Simulation summary

Compound  Space group  Case  Method  Remark  Result
trigonal YOF  -  $\mathrm{Cr_{i}}$ defect  r2SCAN meta-GGA  a lower state may be missing  on-site magnetic moment of Cr in the 0 charge state, integrated over the PAW sphere 1.76 Bohr magnetons; on-site magnetic moment of Cr in the -1 charge state, integrated over the PAW sphere 1.77 Bohr magnetons
ordered Hf$_{0.5}$Zr$_{0.5}$O$_{2}$  Cmmm  $\mathrm{Cr_{Zr}}$ defect  r2SCAN meta-GGA  -  on-site magnetic moment of Cr in the 0 charge state, integrated over the PAW sphere 1.95 Bohr magnetons; on-site magnetic moment of Cr in the -1 charge state, integrated over the PAW sphere 2.66 Bohr magnetons; on-site magnetic moment of Cr in the -2 charge state, integrated over the PAW sphere 3.24 Bohr magnetons